Simulation summary

We ran DFT (r2SCAN) on the (213) facet of NaNi2Ge2 (I-42m) (spin-restricted) and found that its surface energy per unit area is 0.9 J m-2.